DFT-r2SCAN predicts that RhZr32Te31 (Cm) (ISPIN = 1) has a ρ of 7.34 g/cm3, a cohesive energy per atom of 5.01 eV per atom and a DOS at E_F of 0.343 per eV per atom.
the study of a defect (r2SCAN+rVV10, against HSE06's band edges, with one trapped carrier's self-interaction removed) predicts that Au on Cd's site in Cd4Se3S (Pmn21) has an E_form (mid-gap Fermi level, growth conditions favoring the defect) of 1.11 eV.